[r²SCAN] intermetallic ScPt₂Ni (Cmmm): magnetic moment = 0.2 Bohr magnetons per atom
[WC] CoPt2 (C2/m): magnetic moment = 0.8 Bohr magnetons per atom
[r²SCAN+SOC] intermetallic TaNi (P4/mmm), keeping the TaPt lattice: magnetic moment = 0.1 Bohr magnetons per atom
[PBEsol] zirconium ruthenium nitride (ZrRu₂N₃) (P4/mmm): magnetic moment = 0.1 Bohr magnetons per atom
[r²SCAN] intermetallic VFe₃ (Pm3̄m) (remark: doubtful): magnetic moment = 1.2 Bohr magnetons per atom
[r²SCAN] manganese distannide (Pnnm) (remark: not the ground state): magnetic moment = 1.1 Bohr magnetons per atom
[PBEsol] Cu2Sb-type manganese aluminum germanide (P4/nmm): magnetic moment = 0.6 Bohr magnetons per atom [experimental value: saturation moment per atom = 0.567 μB (Cu2Sb type, spontaneous moment)]
[PBEsol+SOC] intermetallic Nb₂Co₃Pd (C2): magnetic moment = 0.3 Bohr magnetons per atom
[r²SCAN] L10 MnNi: magnetic moment = 2.4 Bohr magnetons per atom
[LDA] Sn₂Mn₂S₃Te (Pm): magnetic moment = 0.0 Bohr magnetons per atom
[LDA+U+SOC] stannite-type CuMn₂InSe₄, -2.25% biaxial strain parallel to (001): magnetic moment = 0.0 Bohr magnetons per atom
[r²SCAN+SOC] VCu3 (Pm-3m): magnetic moment = 0.8 Bohr magnetons per atom